| crystal | space group | method | V/N [Å³/atom] |
|---|---|---|---|
| WSr2O5 | C2 | mBEEF | 17.8 |